First-principles data

At the r2SCAN with HSE06 band edges level, a Sn atom occupying an Al lattice site (Sn_Al) in sapphire (alumina) (remark: the host's gap may be too narrow; this method missed its lab check) shows a transition level above valence band (+1/-1) of 5.90 eV and a transition level below conduction band (+1/-1) of 2.21 eV.